Calculated properties

trigonal NiCuAl<sub>3</sub> in P3m1 by DFT (r2SCAN) → V/N 14 Å³/atom
tetragonal WSbOF<sub>9</sub> in P4/n by r2SCAN+rVV10 → bulk modulus 28 GPa
NaSrLaZn3O6 in P1 by DFT (r2SCAN) → phonon thermal conductivity κ<sub>ph</sub> in the direction where it is highest, from the Boltzmann equation with r2SCAN at 300 K 2.06 W/(m K)
orthorhombic Ba<sub>3</sub>AsN in Pnma by r2SCAN+rVV10 → shear modulus μ 19 GPa, Young's modulus E 50 GPa
tetragonal CsBeSb in I4/mmm by r2SCAN+rVV10 → D<sub>calc</sub> 3.82 g/cm³, energy above the convex hull of competing phases 209 meV atom⁻¹, atomisation energy per atom 2.69 eV per atom
rhombohedral Bi<sub>4</sub>NiTe<sub>3</sub> in R3m by r2SCAN+rVV10 → magnetization M 0.0 μB/atom
hexagonal WMoSe<sub>2</sub>S<sub>2</sub> in P-6m2 by r2SCAN+rVV10 → shear modulus μ 39 GPa, Young's modulus E 94 GPa
tetragonal AgAlGe<sub>2</sub>As<sub>4</sub> in I-4 by DFT (r2SCAN) → V/N 23 Å³/atom
triclinic KMo<sub>2</sub>O<sub>4</sub> in P1, temperature: 900, bands: hse06, carriers: electrons, doping: 19 by r2SCAN's bands fitted to HSE06's (with spin-orbit coupling) → energy gap E<sub>g</sub> of the band structure used, at the HSE06+SOC level 0.84 eV
hexagonal chromium dinitride in P-6m2 by DFT (r2SCAN) → D<sub>calc</sub> 5.69 g/cm³, energy above the convex hull of competing phases 254 meV atom⁻¹, atomisation energy per atom 4.68 eV per atom
TlRh5S8 in C2/m, temperature: 600, bands: hse06, doping: 19 by r2SCAN's bands fitted to HSE06's (with spin-orbit coupling) → signed HSE06+SOC energy gap of the underlying bands (negative = overlap) 1.11 eV
hexagonal Sc<sub>7</sub>B<sub>10</sub>S<sub>2</sub> in P-6m2 by phonons alone in r2SCAN, at 300 K → electron MFP at 300 K (r²SCAN, incl. SOC correction if any) 9.2 nm, ρ<sub>ph</sub>(300 K) 17.54 μΩ cm